{"formula": "Hf3Si3N8", "sg": "Pm", "xc": "rSCAN", "calculated band gap [eV]": 2.6}